Q: What does rev-vdW-DF2 give for LiPdSi₂ in Cmcm?
A: The DOS within ~0.2 eV of EF is 0.399 states/eV per atom.

Task: estimate the r2SCAN+rVV10 result for VS₂ (vanadium disulfide) in P3̄m1.
Answer: mean atomic volume 17.1 A^3/atom